DFT results

AlN(10-10), with one NH2 on each top Al and one H on each top N, reaction N-H* + AlCl3 → N-AlCl2* + HCl (first ligand exchange), 0.93 nm² cell
functional: HSE06-D3(BJ)//r2SCAN+rVV10
remark: r2SCAN+rVV10 missed its lab check on barriers; the path ends above the lowest product, and the step's own rise may be far lower
overall reaction barrier, maximum energy rise from any state to a subsequent state, including product desorption: 1.49 eV

stepped Si(001)-(2×1) with nonrebonded SB steps, H-terminated except at the reaction site, reaction SiH2Cl* + H* → SiH2* + HCl(g) (elimination from an adsorbed fragment; the group's Cl leaves with the other site's H) at two neighbouring atoms of a step's edge (Si-SiH2Cl and Si-H), 4.73 nm² cell
functional: r2SCAN+rVV10
remark: not checked against measurements; a lower path may exist; the path ends above the lowest product, and the step's own rise may be far lower; the path's product lies well above the lowest
overall reaction barrier, maximum energy rise from any state to a subsequent state, including product desorption: 3.33 eV

inward migration of N at the (0001) surface of ferromagnetic Co, the most weakly bound atom of an adsorbed layer of 10.5 N atoms/nm² (5 per cell), with the others left on the surface, from its most stable site on the surface to that up to 2.15 Å deep
functional: BEEF-vdW on rescaled rev-vdW-DF2 geometries
remark: not checked against measurements; a lower route may have been missed
E_a (overall, without ZPE): 0.84 eV

N diffusion toward the bulk at the Mo(100) surface, the most weakly bound atom of an adsorbed layer of 5.0 N atoms/nm² (4 per cell), with the others left on the surface, from its most stable site up to 2.15 Å deep to that 2.15 to 4.3 Å deep
functional: rev-vdW-DF2
remark: not checked against measurements
E_a (overall, without ZPE): 1.74 eV
ZPE correction to the activation energy: -0.02 eV
prefactor of the rate constant at 300 °C: 6.6e+12 s⁻¹

fluorine in-diffusion at the stepped Rh(211) surface, the most weakly bound atom of an adsorbed layer of 5.6 F atoms/nm² (4 per cell), with the others left on the surface, from its most stable site on the surface to that up to 2.15 Å deep
functional: RPBE on rescaled rev-vdW-DF2 geometries
remark: not checked against measurements; the saddle leads to a state with a displaced host atom
E_a (overall, without ZPE): 4.30 eV

amorphous HfOF2, ligand transfer F* + Sn(acac)2 → acac* + SnF(acac), which hands acac to a top Hf atom (originally bonded to 6 F), 1.39 nm² cell
functional: rev-vdW-DF2//r2SCAN+rVV10
remark: r2SCAN+rVV10 missed its lab check on barriers; a lower path may exist; a more strongly bound state lies off this path; one site of one small amorphous model
overall activation energy with desorption included, taken as the largest climb from any state to a later one: 0.74 eV

F migration (outward) at PtSi(011) (Si termination), axes b < a < c, 1.3 F atoms/nm², from its most stable site up to 2.37 Å deep to that on the surface
functional: r2SCAN+rVV10 on rescaled rev-vdW-DF2 geometries
remark: not checked against measurements; the saddle leads to a state with a displaced host atom
E_a (overall, without ZPE): 1.38 eV

oxygen diffusion from below toward the Pd(111) surface, the most weakly bound atom of an adsorbed layer of 10.1 O atoms/nm² (6 per cell), with the others left on the surface, from its most stable site up to 2.15 Å deep to that on the surface
functional: rev-vdW-DF2
remark: not checked against measurements; a host atom moved far off its site; metastable, as a structure with a displaced host atom lies lower; the highest saddle may be that of a move along the surface; the saddle leads to a state with another adatom moved
E_a (overall, without ZPE): 0.76 eV